Relaxed structures from a DFT study of N on O's site near the interface of Al2O3 on Al0.25Ga0.75N(0001)

They can include metastable forms and reference structures, such as a clean host or a free molecule. Learned potentials proposed many of the starting structures, and made any amorphous part.

A periodic cell (Al71Ga56H4N76O78, charge +2, net moment 1 μB), relaxed in r2SCAN:
285
Lattice="11.4785 0 0 -0.4415 11.47 0 -0.3357 -0.4538 23.5157" pbc="T T T"
N 3.472 0.871 0.023
N 5.546 3.172 0.026
N 2.502 3.998 0.13
N 10.922 4.788 0.146
N 7.804 5.486 0.056
N 0.778 10.075 0.067
N 0.338 1.675 0.199
N 8.704 2.397 0.161
N 4.68 6.281 0.201
N 6.889 8.588 0.174
N 6.517 0.159 0.312
N 1.71 7.073 0.287
N 10.006 7.837 0.339
N 3.919 9.317 0.253
N 9.087 10.914 0.326
Al 5.156 1.446 0.734
Ga 2.164 2.171 0.732
Ga 7.327 3.71 0.699
Ga 10.46 2.992 0.77
Ga 4.295 4.458 0.779
Ga 1.2 5.251 0.829
Ga 9.538 5.994 0.827
Ga 6.509 6.762 0.783
Ga 2.544 10.612 0.776
Ga 10.934 11.332 0.808
Al 8.264 0.714 0.887
Al 3.461 7.566 0.86
Ga 0.328 8.34 0.864
Ga 8.635 9.091 0.91
Al 5.64 9.833 0.859
N 5.173 1.39 2.672
N 2.155 2.164 2.703
N 10.517 2.963 2.715
N 7.395 3.723 2.687
N 4.316 4.486 2.729
N 6.519 6.794 2.734
N 3.398 7.553 2.74
N 5.657 9.889 2.744
N 2.552 10.662 2.729
N 10.948 11.366 2.747
N 8.239 0.679 2.761
N 1.239 5.299 2.772
N 9.606 6.008 2.771
N 0.391 8.299 2.799
N 8.72 9.088 2.821
Al 6.505 0.178 3.341
Al 3.448 0.928 3.34
Ga 5.639 3.189 3.326
Ga 0.371 1.69 3.358
Ga 8.735 2.47 3.355
Ga 2.552 3.969 3.351
Ga 10.95 4.741 3.387
Ga 7.828 5.499 3.364
Ga 4.752 6.279 3.362
Al 1.686 7.041 3.383
Ga 10.067 7.803 3.387
Ga 6.949 8.577 3.407
Ga 3.872 9.358 3.355
Ga 0.808 10.11 3.398
Ga 9.165 10.889 3.392
N 6.546 0.175 5.241
N 3.434 0.895 5.258
N 0.344 1.718 5.317
N 8.809 2.474 5.311
N 5.672 3.214 5.282
N 2.575 3.974 5.302
N 10.956 4.704 5.347
N 7.837 5.543 5.316
N 4.821 6.311 5.32
N 1.695 7.033 5.279
N 10.063 7.837 5.34
N 3.866 9.38 5.306
N 0.854 10.124 5.343
N 9.2 10.839 5.343
N 7.014 8.56 5.355
Ga 8.314 0.679 5.917
Ga 5.208 1.429 5.898
Ga 2.132 2.192 5.944
Al 10.533 2.953 5.939
Ga 7.446 3.73 5.911
Ga 4.351 4.503 5.898
Ga 1.257 5.254 5.945
Ga 9.636 6.024 5.918
Al 6.56 6.807 5.907
Ga 3.457 7.577 5.926
Ga 0.384 8.324 5.932
Al 8.762 9.088 5.922
Ga 5.662 9.865 5.912
Al 2.582 10.63 5.92
Ga -0.059 -0.087 5.955
N 4.328 4.493 7.848
N 6.589 6.813 7.797
N 8.802 9.106 7.821
N 2.623 10.608 7.822
N -0.002 -0.054 7.919
N 8.339 0.708 7.879
N 5.223 1.45 7.852
N 2.121 2.235 7.933
N 10.548 2.9 7.853
N 7.497 3.702 7.867
N 1.315 5.226 7.925
N 9.678 6.015 7.869
N 3.482 7.62 7.89
N 0.418 8.314 7.885
N 5.639 9.873 7.863
Ga 5.697 3.238 8.438
Ga 7.892 5.524 8.444
Ga 4.821 6.299 8.411
Ga 7.018 8.62 8.435
Ga 6.562 0.189 8.487
Ga 3.465 0.92 8.489
Al 0.39 1.692 8.513
Al 8.799 2.447 8.454
Al 2.631 3.98 8.488
Ga 10.983 4.71 8.472
Ga 1.731 7.04 8.523
Ga 10.122 7.814 8.465
Al 3.913 9.383 8.466
Ga 0.871 10.095 8.525
Ga 9.246 10.892 8.487
N 8.836 2.461 10.349
N 4.86 6.279 10.335
N 6.54 0.2 10.449
N 5.708 3.278 10.388
N 2.727 3.995 10.429
N 10.972 4.676 10.448
N 7.892 5.546 10.406
N 10.159 7.798 10.415
N 7.019 8.704 10.384
N 3.932 9.427 10.368
N 9.287 10.897 10.445
N 3.472 0.89 10.468
N 0.388 1.696 10.469
N 1.764 7.006 10.532
N 0.934 10.055 10.504
Ga 7.506 3.73 10.936
Ga 3.58 7.607 10.939
Ga 5.231 1.514 11.004
Ga 2.186 2.21 10.99
Al 10.52 2.917 11.008
Al 4.481 4.563 10.976
Ga 1.296 5.181 10.979
Ga 9.664 6.02 10.989
Ga 6.594 6.879 10.959
Ga 8.835 9.116 10.978
Al 5.673 9.915 10.983
Ga 0.023 -0.152 11.123
Ga 8.344 0.68 11.074
Al 2.639 10.611 11.109
Ga 0.43 8.27 11.151
H 8.317 0.669 12.61
O 4.867 4.764 12.745
O 6.783 7.335 12.747
O 4.083 7.53 12.708
O 5.462 9.921 12.741
O 4.935 2.047 12.843
O 10.497 2.874 12.841
O 7.53 3.522 12.83
O 1.07 4.885 12.847
O 9.222 8.996 12.83
N 9.318 6.185 12.944
O 2.699 10.832 12.916
O 2.038 2.292 12.956
O -0.136 10.86 12.959
O 0.334 7.961 13.092
Al 0.656 3.277 13.549
Al 5.837 3.44 13.634
Al 8.24 7.795 13.629
O 10.362 5.872 13.738
Al 4.145 6.086 13.711
Al 5.438 8.312 13.685
Al 8.929 2.939 13.843
Al 0.805 6.365 13.85
Al 4.269 10.703 13.825
Al 3.517 2.118 13.94
Al 10.744 9.382 13.858
Al 1.682 -0.201 14.177
O 2.571 6.223 14.441
O 8.756 1.345 14.643
O 5.572 0.426 14.823
O 6.98 8.622 14.785
O 4.258 3.485 14.864
O 5.238 6.775 14.866
O 4.269 9.281 14.864
O 3.126 0.739 15.02
O 0.467 0.853 15.057
O 6.871 2.985 15.121
O 9.543 4.034 15.128
O 9.315 7.573 15.149
O 0.756 9.764 15.112
O 9.525 10.202 15.109
Al 9.114 5.772 15.167
Al 10.2 0.463 15.265
O 0.743 3.358 15.299
Al 7.093 1.098 15.434
O 0.51 6.032 15.679
O 7.437 5.72 15.825
Al 8.037 9.577 15.871
Al 6.477 7.284 16.069
Al -0.377 4.51 16.164
Al 2.213 6.325 16.155
Al 4.499 0.766 16.37
O 7.307 11.063 16.405
Al 7.176 4.061 16.497
Al 3.924 8.996 16.538
Al 0.564 1.921 16.577
Al 4.149 3.867 16.602
O 2.348 8.041 16.658
O 10.322 1.284 16.799
Al 0.919 9.186 16.753
O 9.814 5.76 16.916
O 6.149 1.381 17.025
Al 9.518 7.533 17.066
O 7.867 8.246 17.082
O 3.747 2.256 17.172
O 2.991 5.124 17.179
O 5.196 7.905 17.209
O 10.764 8.764 17.331
O 3.903 10.647 17.273
O 5.688 4.364 17.382
O -0.189 3.427 17.541
O 8.473 3.714 17.665
Al 7.131 0.298 17.936
O 1.472 1.322 18.019
Al 9.58 2.367 17.962
O 1.504 9.815 18.341
Al 9.012 5.246 18.636
O 8.448 1.127 18.654
Al 3.238 2.223 18.876
O 9.611 7.14 18.929
Al 4.976 7.565 18.94
Al 10.248 9.268 19.029
Al 1.495 -0.08 19.125
O 5.861 10.688 19.057
O 2.056 3.598 19.205
Al 5.744 4.541 19.236
Al 2.776 5.253 19.223
O 1.506 6.563 19.18
O 3.652 8.718 19.207
O 8.638 10.044 19.19
Al 4.042 10.552 19.213
O -0.669 10.959 19.202
O 4.487 5.908 19.259
Al 0.232 3.382 19.358
O 3.357 0.5 19.474
O 10.512 2.086 19.481
O 10.595 4.863 19.473
Al 1.866 8.368 19.496
Al 9.799 0.41 19.587
O 4.723 3.12 19.607
O 7.447 5.106 19.573
Al -0.292 6.594 19.75
Al 7.068 9.568 19.687
O 6.424 7.983 19.775
O 0.063 8.434 19.963
O 1.551 -0.38 21.027
O 6.684 2.005 21.229
O 0.49 3.542 21.221
O 2.927 5.083 21.162
O 3.936 10.496 21.177
O 9.247 0.526 21.298
O 2.004 8.531 21.32
O 3.313 2.183 21.438
O 5.712 4.691 21.351
Al 5.169 2.801 21.473
O 8.895 3.773 21.471
Al 7.537 5.039 21.547
O 10.752 6.279 21.482
O 7.193 9.654 21.46
Al 3.137 0.35 21.576
O 7.964 6.833 21.593
O 4.764 7.543 21.568
O 9.968 9.189 21.609
Al 0.44 9.495 21.656
Al 8.298 2.039 21.791
Al 2.18 3.562 21.772
Al 10.545 4.456 21.778
Al 6.569 7.982 21.75
Al 4.377 5.813 21.861
Al 3.615 8.899 21.911
Al 9.562 7.46 22.04
Al 8.691 10.387 22.028
H -0.005 1.201 22.693
H 6.212 -0.313 22.801
H 1.346 6.636 22.782

A periodic cell (Al71Ga56H4N76O78, charge +3), relaxed in r2SCAN:
285
Lattice="11.4785 0 0 -0.4415 11.47 0 -0.3357 -0.4538 23.5157" pbc="T T T"
N 3.471 0.866 0.028
N 5.544 3.17 0.029
N 2.502 3.998 0.142
N 7.803 5.484 0.059
N 0.779 10.072 0.068
N 0.34 1.675 0.202
N 8.706 2.396 0.163
N 10.922 4.788 0.153
N 4.682 6.281 0.208
N 6.891 8.587 0.179
N 6.518 0.158 0.315
N 1.71 7.072 0.293
N 10.005 7.835 0.345
N 3.92 9.314 0.259
N 9.091 10.914 0.336
Al 5.155 1.442 0.739
Ga 2.165 2.169 0.737
Ga 7.328 3.708 0.701
Ga 10.462 2.99 0.773
Ga 4.295 4.458 0.786
Ga 1.2 5.252 0.836
Ga 9.538 5.993 0.834
Ga 6.51 6.762 0.789
Ga 2.544 10.608 0.78
Ga 10.939 11.332 0.81
Al 8.265 0.714 0.89
Al 3.461 7.565 0.867
Ga 0.329 8.339 0.867
Ga 8.637 9.09 0.916
Al 5.641 9.832 0.862
N 5.174 1.392 2.675
N 2.159 2.165 2.706
N 10.519 2.964 2.718
N 7.395 3.725 2.689
N 4.319 4.487 2.734
N 6.52 6.795 2.739
N 3.401 7.554 2.746
N 5.658 9.889 2.747
N 2.555 10.663 2.733
N 10.953 11.367 2.749
N 8.24 0.681 2.763
N 1.241 5.3 2.778
N 9.607 6.008 2.778
N 0.393 8.3 2.803
N 8.722 9.088 2.826
Al 6.506 0.179 3.341
Al 3.45 0.928 3.342
Ga 5.64 3.19 3.327
Ga 0.375 1.692 3.356
Ga 8.737 2.471 3.351
Ga 2.555 3.97 3.35
Ga 10.953 4.742 3.387
Ga 7.829 5.5 3.365
Ga 4.754 6.28 3.365
Al 1.689 7.043 3.383
Ga 10.07 7.805 3.387
Ga 6.949 8.579 3.406
Ga 3.874 9.358 3.358
Ga 0.812 10.111 3.397
Ga 9.169 10.893 3.388
N 6.548 0.178 5.242
N 3.437 0.899 5.261
N 0.351 1.721 5.316
N 8.81 2.477 5.308
N 5.672 3.217 5.287
N 2.58 3.978 5.304
N 7.839 5.547 5.323
N 4.822 6.314 5.327
N 1.703 7.037 5.279
N 10.067 7.841 5.345
N 3.87 9.383 5.312
N 0.86 10.128 5.343
N 9.204 10.845 5.339
N 10.96 4.707 5.353
N 7.014 8.564 5.356
Ga -0.054 -0.084 5.945
Ga 8.315 0.681 5.908
Ga 5.211 1.431 5.897
Ga 2.138 2.197 5.942
Al 10.536 2.951 5.926
Ga 7.447 3.73 5.903
Ga 4.352 4.507 5.901
Ga 1.267 5.258 5.936
Ga 9.639 6.027 5.912
Al 6.559 6.813 5.904
Ga 3.461 7.582 5.928
Ga 0.393 8.329 5.921
Al 8.761 9.096 5.908
Ga 5.664 9.869 5.911
Al 2.587 10.634 5.92
N 10.552 2.894 7.84
N 6.588 6.822 7.8
N 8.799 9.121 7.808
N 2.63 10.616 7.826
N 0.006 -0.051 7.911
N 8.34 0.713 7.871
N 5.225 1.453 7.853
N 2.128 2.248 7.939
N 7.497 3.701 7.865
N 4.329 4.5 7.859
N 1.326 5.235 7.921
N 9.683 6.02 7.879
N 3.486 7.625 7.9
N 0.433 8.322 7.878
N 5.643 9.879 7.867
Al 8.804 2.447 8.441
Ga 5.694 3.238 8.432
Ga 11.003 4.696 8.427
Ga 7.881 5.523 8.412
Ga 4.822 6.304 8.415
Ga 10.129 7.845 8.419
Ga 7.021 8.631 8.43
Ga 6.566 0.196 8.484
Ga 3.468 0.928 8.488
Al 0.4 1.692 8.5
Al 2.633 3.992 8.498
Ga 1.737 7.045 8.52
Al 3.918 9.39 8.468
Ga 0.879 10.103 8.516
Ga 9.251 10.905 8.47
N 8.845 2.459 10.337
N 4.866 6.287 10.348
N 5.701 3.28 10.384
N 10.988 4.656 10.41
N 7.881 5.539 10.396
N 10.167 7.833 10.372
N 7.029 8.714 10.387
N 3.939 9.434 10.376
N 9.299 10.912 10.426
N 6.546 0.211 10.451
N 3.47 0.901 10.472
N 0.401 1.697 10.454
N 2.716 4.023 10.464
N 0.941 10.06 10.504
N 1.766 7.013 10.557
Ga 9.707 6.029 10.783
Ga 7.501 3.704 10.921
Ga 3.592 7.618 10.95
Ga 5.229 1.517 11.005
Ga 2.186 2.223 10.99
Al 10.529 2.902 10.989
Al 4.49 4.569 10.985
Ga 1.272 5.198 10.999
Ga 6.597 6.896 10.954
Ga 8.845 9.142 10.962
Al 5.681 9.929 10.984
Ga 0.031 -0.14 11.108
Ga 8.353 0.682 11.073
Ga 0.424 8.282 11.119
Al 2.646 10.621 11.11
H 8.358 0.641 12.608
N 9.158 6.323 12.662
O 4.113 7.538 12.723
O 5.479 9.942 12.747
O 4.908 2.035 12.85
O 10.52 2.829 12.82
O 7.497 3.379 12.803
O 4.912 4.755 12.757
O 6.814 7.34 12.757
O 9.245 9.091 12.823
O 0.817 4.987 12.905
O 2.711 10.835 12.919
O 2.034 2.387 12.954
O -0.106 10.885 12.951
O 0.257 7.91 13.109
O 8.961 5.314 13.348
Al 0.628 3.305 13.585
Al 5.842 3.398 13.644
Al 8.283 7.87 13.607
Al 4.235 6.092 13.717
Al 5.467 8.348 13.702
Al 8.97 2.932 13.81
Al 10.767 9.425 13.839
Al 4.287 10.736 13.832
Al 3.495 2.149 13.946
Al 0.965 6.455 13.878
Al 1.707 -0.191 14.174
O 2.652 6.19 14.455
O 8.787 1.356 14.653
O 5.599 0.45 14.842
O 7.035 8.655 14.781
O 4.273 3.481 14.887
O 5.302 6.807 14.868
O 4.304 9.307 14.875
O 3.143 0.75 15.009
O 9.348 7.314 15.022
O 0.487 0.866 15.054
O 6.91 3.013 15.132
O 9.734 4.029 15.092
O 0.777 9.764 15.089
O 9.546 10.179 15.138
Al 10.227 0.46 15.274
O 0.846 3.376 15.33
Al 8.957 5.608 15.305
Al 7.124 1.12 15.441
O 0.521 6.087 15.631
Al 8.032 9.626 15.9
O 7.356 5.645 16.009
Al 6.513 7.287 16.097
Al -0.302 4.528 16.17
Al 2.24 6.34 16.173
Al 4.515 0.788 16.376
O 7.303 11.095 16.431
Al 0.593 1.924 16.592
Al 4.092 3.852 16.625
Al 7.064 3.953 16.626
O 2.381 8.056 16.631
Al 3.96 9.021 16.554
Al 0.945 9.195 16.74
O 10.35 1.275 16.806
O 9.83 5.709 16.938
O 6.182 1.449 17.032
Al 9.583 7.488 17.025
O 7.952 8.219 17.008
O 3.732 2.237 17.193
O 2.958 5.123 17.189
O 5.235 7.926 17.221
O 10.796 8.735 17.289
O 3.932 10.673 17.279
O -0.169 3.429 17.545
O 5.596 4.321 17.458
O 8.476 3.682 17.659
Al 7.127 0.339 17.965
O 1.477 1.316 18.035
Al 9.609 2.358 17.968
O 1.515 9.813 18.327
Al 9.004 5.227 18.645
O 8.468 1.131 18.667
Al 3.234 2.213 18.908
O 9.629 7.148 18.902
Al 4.981 7.571 18.956
Al 10.235 9.237 19.004
Al 1.49 -0.091 19.13
O 5.861 10.719 19.076
O 2.059 3.6 19.213
O 1.502 6.566 19.173
O 3.654 8.726 19.191
O 8.629 10.03 19.166
Al 4.045 10.559 19.234
O -0.672 10.931 19.176
Al 5.713 4.542 19.3
Al 2.764 5.258 19.257
O 4.47 5.92 19.273
Al 0.239 3.383 19.372
O 3.352 0.49 19.488
O 10.538 2.072 19.485
O 10.59 4.859 19.476
Al 1.865 8.373 19.497
Al 9.814 0.397 19.59
O 4.712 3.101 19.649
O 7.437 5.095 19.566
Al 7.063 9.594 19.712
Al -0.293 6.593 19.753
O 6.431 8.003 19.774
O 0.062 8.434 19.954
O 1.539 -0.389 21.025
O 6.686 2.001 21.235
O 0.49 3.549 21.228
O 2.921 5.085 21.176
O 3.933 10.49 21.185
O 9.255 0.519 21.297
O 5.709 4.697 21.348
O 2.004 8.527 21.317
O 3.292 2.172 21.449
Al 5.164 2.782 21.496
O 8.896 3.772 21.471
O 10.749 6.28 21.483
O 7.197 9.661 21.476
Al 3.125 0.341 21.585
Al 7.539 5.037 21.559
O 7.964 6.831 21.589
O 4.766 7.546 21.564
O 9.968 9.183 21.611
Al 0.433 9.488 21.657
Al 8.302 2.034 21.793
Al 2.176 3.559 21.789
Al 10.544 4.458 21.788
Al 6.573 7.985 21.758
Al 4.374 5.818 21.872
Al 3.612 8.896 21.921
Al 9.559 7.458 22.048
Al 8.7 10.386 22.041
H -0.002 1.201 22.696
H 6.213 -0.314 22.805
H 1.348 6.634 22.788

A periodic cell (Al71Ga56H4N76O78, charge +2, net moment 1 μB), relaxed in r2SCAN:
285
Lattice="11.4785 0 0 -0.4415 11.47 0 -0.3357 -0.4538 23.5157" pbc="T T T"
N 3.471 0.866 0.025
N 5.544 3.17 0.027
N 2.502 3.999 0.136
N 10.922 4.79 0.141
N 7.803 5.486 0.054
N 0.78 10.072 0.063
N 0.34 1.674 0.196
N 8.706 2.396 0.158
N 4.681 6.282 0.203
N 6.891 8.589 0.174
N 6.517 0.158 0.313
N 1.711 7.072 0.288
N 10.005 7.836 0.343
N 3.921 9.315 0.256
N 9.09 10.915 0.328
Al 5.154 1.442 0.737
Ga 2.165 2.169 0.732
Ga 7.328 3.708 0.697
Ga 10.462 2.993 0.766
Ga 4.294 4.459 0.782
Ga 1.198 5.251 0.83
Ga 9.538 5.993 0.827
Ga 6.51 6.763 0.784
Ga 2.543 10.608 0.777
Ga 10.938 11.33 0.806
Al 8.265 0.714 0.886
Al 3.461 7.566 0.863
Ga 0.329 8.339 0.863
Ga 8.637 9.092 0.912
Al 5.642 9.832 0.861
N 5.171 1.387 2.672
N 2.156 2.161 2.701
N 10.518 2.96 2.71
N 7.392 3.72 2.683
N 4.316 4.484 2.73
N 6.518 6.791 2.734
N 3.397 7.551 2.742
N 5.656 9.885 2.744
N 2.552 10.658 2.73
N 10.95 11.362 2.745
N 8.238 0.675 2.758
N 1.238 5.296 2.772
N 9.605 6.003 2.77
N 0.391 8.295 2.798
N 8.72 9.084 2.821
Al 6.504 0.174 3.34
Al 3.446 0.924 3.341
Ga 8.735 2.466 3.349
Ga 5.637 3.186 3.326
Ga 2.551 3.967 3.349
Ga 0.372 1.687 3.354
Ga 10.95 4.738 3.386
Ga 7.827 5.495 3.363
Ga 4.751 6.276 3.364
Al 1.685 7.038 3.384
Ga 10.067 7.799 3.386
Ga 6.948 8.573 3.407
Ga 3.871 9.354 3.358
Ga 0.808 10.105 3.399
Ga 9.166 10.886 3.389
N 6.544 0.168 5.238
N 3.43 0.89 5.258
N 0.346 1.712 5.312
N 8.807 2.467 5.302
N 5.666 3.208 5.281
N 2.573 3.97 5.3
N 10.956 4.698 5.345
N 7.834 5.536 5.314
N 4.817 6.307 5.321
N 1.696 7.029 5.279
N 10.063 7.829 5.338
N 3.865 9.375 5.309
N 0.854 10.116 5.343
N 9.201 10.832 5.338
N 7.012 8.554 5.354
Ga 8.312 0.671 5.91
Ga 5.205 1.421 5.896
Ga 2.131 2.19 5.945
Al 10.531 2.944 5.929
Ga 7.443 3.72 5.905
Ga 4.345 4.5 5.901
Ga 1.258 5.25 5.943
Ga 9.633 6.016 5.915
Al 6.557 6.801 5.907
Ga 3.455 7.572 5.932
Ga 0.383 8.317 5.933
Al 8.761 9.081 5.916
Ga 5.661 9.859 5.914
Al 2.581 10.624 5.922
Ga -0.059 -0.093 5.95
N 5.216 1.438 7.847
N 10.546 2.885 7.837
N 6.584 6.805 7.795
N 8.801 9.096 7.811
N 2.622 10.601 7.825
N 0.001 -0.062 7.912
N 8.337 0.693 7.866
N 2.119 2.237 7.937
N 7.489 3.681 7.857
N 4.318 4.492 7.852
N 1.315 5.225 7.922
N 9.672 6.002 7.867
N 3.48 7.614 7.899
N 0.418 8.304 7.888
N 5.639 9.866 7.866
Al 8.799 2.428 8.444
Ga 5.684 3.226 8.426
Ga 10.986 4.692 8.45
Ga 7.878 5.502 8.432
Ga 4.82 6.295 8.421
Ga 7.02 8.613 8.433
Ga 6.562 0.185 8.487
Ga 3.458 0.915 8.49
Al 0.389 1.683 8.507
Al 2.623 3.983 8.502
Ga 1.731 7.033 8.532
Ga 10.117 7.806 8.457
Al 3.913 9.378 8.472
Ga 0.87 10.086 8.524
Ga 9.247 10.882 8.476
N 8.841 2.429 10.334
N 4.863 6.279 10.349
N 6.539 0.203 10.449
N 5.674 3.264 10.365
N 10.98 4.643 10.414
N 7.871 5.5 10.386
N 10.153 7.779 10.406
N 7.027 8.697 10.38
N 3.936 9.425 10.376
N 9.298 10.882 10.423
N 3.453 0.888 10.468
N 0.389 1.685 10.458
N 2.705 4.014 10.462
N 0.935 10.041 10.506
N 1.765 7.003 10.56
Ga 7.481 3.673 10.911
Ga 9.67 5.976 10.925
Ga 5.215 1.507 11.003
Ga 2.173 2.216 10.997
Al 10.518 2.896 10.998
Al 4.481 4.56 10.981
Ga 1.258 5.189 11.007
Ga 6.613 6.868 10.967
Ga 3.593 7.608 10.959
Ga 8.844 9.112 10.978
Al 5.684 9.916 10.979
Ga 0.024 -0.155 11.105
Ga 8.352 0.659 11.09
Ga 0.412 8.26 11.137
Al 2.638 10.608 11.114
H 8.38 0.523 12.619
O 7.425 3.209 12.738
O 6.804 7.377 12.744
O 4.117 7.548 12.731
O 5.487 9.953 12.739
O 4.853 2.038 12.833
O 10.495 2.893 12.825
O 4.907 4.756 12.752
N 9.211 6.263 12.764
O 9.255 9.068 12.835
O 0.838 4.996 12.914
O 2.714 10.838 12.921
O -0.102 10.891 12.947
O 2.004 2.39 12.955
O 0.308 7.947 13.121
O 8.679 5.256 13.501
Al 0.606 3.323 13.605
Al 5.83 3.384 13.616
Al 8.334 7.78 13.583
Al 4.252 6.102 13.72
Al 5.503 8.352 13.689
Al 8.927 3.086 13.81
Al 10.766 9.434 13.84
Al 4.301 10.748 13.819
Al 3.466 2.164 13.945
Al 0.968 6.469 13.88
Al 1.705 -0.175 14.169
O 2.666 6.198 14.458
O 8.788 1.439 14.629
O 5.607 0.485 14.816
O 7.065 8.633 14.775
O 4.269 3.479 14.885
O 5.325 6.799 14.878
O 4.336 9.324 14.871
O 3.14 0.762 15.012
O 0.487 0.909 15.023
O 6.929 3.094 15.113
O 9.386 7.346 15.082
O 0.784 9.795 15.102
O 9.56 10.231 15.115
Al 10.217 0.52 15.232
O 9.785 4.023 15.167
O 0.886 3.401 15.349
Al 8.985 5.616 15.294
Al 7.143 1.162 15.403
O 0.54 6.108 15.641
Al 8.053 9.644 15.858
O 7.408 5.699 16.109
Al 6.542 7.316 16.1
Al -0.281 4.55 16.194
Al 2.256 6.355 16.169
Al 4.528 0.807 16.355
O 7.31 11.116 16.384
Al 3.977 9.037 16.541
Al 0.603 1.941 16.581
Al 4.099 3.862 16.617
Al 7.081 3.998 16.632
O 2.399 8.073 16.63
Al 0.955 9.208 16.74
O 10.363 1.291 16.792
O 6.2 1.474 17.002
O 9.864 5.729 16.974
Al 9.586 7.509 17.004
O 7.969 8.286 17.027
O 3.745 2.247 17.191
O 2.967 5.135 17.197
O 5.247 7.946 17.22
O 10.813 8.745 17.297
O 3.944 10.691 17.268
O 5.598 4.329 17.458
O -0.151 3.439 17.561
O 8.478 3.689 17.679
Al 7.138 0.344 17.922
O 1.489 1.322 18.029
Al 9.617 2.366 17.956
O 1.532 9.823 18.33
O 8.476 1.127 18.645
Al 9.009 5.242 18.632
Al 3.233 2.218 18.897
O 9.635 7.184 18.92
Al 4.989 7.581 18.946
Al 10.233 9.231 19.002
Al 1.492 -0.085 19.124
O 5.871 10.733 19.052
O 2.064 3.605 19.221
Al 2.769 5.266 19.246
O 1.507 6.577 19.175
O 3.665 8.737 19.194
O 8.639 10.046 19.194
Al 4.054 10.571 19.218
O -0.666 10.932 19.171
Al 5.716 4.549 19.294
O 4.475 5.932 19.276
Al 0.239 3.388 19.373
O 3.359 0.499 19.49
O 10.538 2.074 19.482
O 10.585 4.869 19.5
Al 1.875 8.383 19.496
Al 9.815 0.397 19.58
O 4.713 3.109 19.647
O 7.44 5.109 19.57
Al 7.064 9.607 19.701
Al -0.291 6.609 19.754
O 6.433 8.014 19.775
O 0.075 8.451 19.963
O 1.545 -0.383 21.023
O 6.687 2.005 21.234
O 0.492 3.549 21.229
O 2.922 5.092 21.174
O 3.945 10.499 21.182
O 9.257 0.527 21.292
O 5.71 4.7 21.349
O 2.015 8.534 21.317
O 3.298 2.177 21.453
Al 5.165 2.787 21.49
O 8.895 3.776 21.469
Al 7.54 5.043 21.55
O 10.76 6.295 21.488
O 7.19 9.673 21.472
Al 3.132 0.346 21.577
O 7.966 6.838 21.59
O 4.772 7.551 21.567
O 9.968 9.188 21.614
Al 0.437 9.491 21.648
Al 8.304 2.039 21.788
Al 2.179 3.564 21.781
Al 10.544 4.467 21.769
Al 6.575 7.993 21.751
Al 4.376 5.823 21.867
Al 3.621 8.904 21.917
Al 9.562 7.465 22.045
Al 8.699 10.392 22.03
H -0.002 1.2 22.69
H 6.212 -0.316 22.803
H 1.347 6.635 22.783
